DFT results

ωB97M-V/SMD//B3LYP-D4 run on the first intermediate in the aqueous cleavage of the Ti-O bond of Ti(OH)3-OTi(OH)3 (a cluster model of TiO2) by HO2⁻ (keeping its O-O bond), 3 further explicit waters, etchant at 1 mol/L, a path on which the metal first binds the new group; at this point: with the bond whole and a new group other than water on the metal finished: Wiberg bond index of the Ti–O bond to the leaving group = 0.65, central Ti atomic charge (IAO) = 1.37 e, IAO partial charge of the leaving oxygen atom = -0.79 e